Calculated properties

At the r²SCAN level, ordered Cd$_{0.5}$Zn$_{0.5}$Sb$_{0.5}$As$_{0.5}$ (P2$_{1}$/c) shows a lattice thermal conductivity along a at 300 K by the Boltzmann equation in r2SCAN of 0.96 W/(m K), a lattice thermal conductivity along b at 300 K by the Boltzmann equation in r2SCAN of 1.30 W/(m K), a lattice thermal conductivity along c at 300 K by the Boltzmann equation in r2SCAN of 1.44 W/(m K), a free path beyond which half of the heat is carried at 300 K by the Boltzmann equation in r2SCAN of 67.2 nm, a mean lattice thermal conductivity with one isotope of each element at 300 K by the Boltzmann equation in r2SCAN of 1.24 W/(m K) and a share of the heat-carrying phonons' scattering that is by four-phonon collisions at 300 K by the Boltzmann equation in r2SCAN of 17.8 %.